According to r2SCAN+rVV10, a surface O atom (bonded to 2 Si, and to Zr of the adsorbate; 0.6 Å below the adsorbate-free surface's top heavy atom) beside intact adsorbed ZrCp(NMe2)3 on dried a-SiO₂ with strained, exposed Si atoms and 1.4 free OH groups per nm² (coverage = 0.69/nm2) (remark: one small patch, and a learned potential made the glass; the surface is metastable, as it has a lower form; partly dissociated, with a bond stretched by over 18%; at best metastable, as a reacted form is lower) has a minimum O–Si bond length of 1.69 angstrom, a longest O–Si bond of 1.93 angstrom and a substrate–adsorbate bond distance d(O–Zr) of 2.07 angstrom.